{"formula": "BaZrN₂", "sg": "No. 129", "case": "(001) surface", "xc": "r2SCAN+rVV10", "semilocal ionization energy [eV]": 2.29, "semilocal EA [eV]": 0.86}
{"formula": "Mg₃CdTeSe₃", "sg": "No. 8", "case": "(223̄) surface, against: water", "xc": "r2SCAN+rVV10", "semilocal ionization energy [eV]": 6.25, "semilocal EA [eV]": 3.82}
{"formula": "Tm₂O₂(CN₂)", "sg": "No. 164", "case": "(101̄1) surface", "xc": "r2SCAN+rVV10", "remark": "4f levels left out", "semilocal ionization energy [eV]": 6.05, "semilocal EA [eV]": 1.72}
{"formula": "Ba₂MgO₂F₂", "sg": "No. 139", "case": "(001) surface", "xc": "r²SCAN", "semilocal ionization energy [eV]": 3.17, "semilocal EA [eV]": -0.65}
{"formula": "NdTaO4", "sg": "C2/c", "case": "(010) surface, against: SiC", "xc": "r²SCAN", "remark": "4f levels left out", "semilocal ionization energy [eV]": 7.41, "semilocal EA [eV]": 2.82}
{"formula": "TlHoSe₂", "sg": "No. 166", "case": "(0001) surface", "xc": "r2SCAN+rVV10", "remark": "4f levels left out", "semilocal ionization energy [eV]": 3.67, "semilocal EA [eV]": 2.38}
{"formula": "Li2SnTeO6", "sg": "Pnn2", "case": "(010) surface, atoms: as cut", "xc": "r2SCAN+rVV10", "semilocal ionization energy [eV]": 8.76, "semilocal EA [eV]": 5.64}
{"formula": "KAuF₆", "sg": "No. 148", "case": "(112̄0) surface", "xc": "r2SCAN+rVV10", "semilocal ionization energy [eV]": 9.50, "semilocal EA [eV]": 6.75}
{"formula": "K₂Ba₂MgHf₂O₅F₆", "sg": "No. 129", "case": "(001) surface, against: CdTe", "xc": "r2SCAN+rVV10", "semilocal ionization energy [eV]": 4.07, "semilocal EA [eV]": -0.12}
{"formula": "ordered Ga₁.₅Al₀.₅O₃", "sg": "No. 33", "case": "(010) surface, atoms: as cut", "xc": "r2SCAN+rVV10", "semilocal ionization energy [eV]": 7.82, "semilocal EA [eV]": 4.15}
{"formula": "monazite-type LaAsO4", "sg": "P21/c", "case": "(110) surface", "xc": "r²SCAN", "semilocal ionization energy [eV]": 7.62, "semilocal EA [eV]": 2.48}
{"formula": "K₈SiTe₃F₆", "sg": "No. 221", "case": "(111) surface", "xc": "r²SCAN", "semilocal ionization energy [eV]": 3.74, "semilocal EA [eV]": 0.92}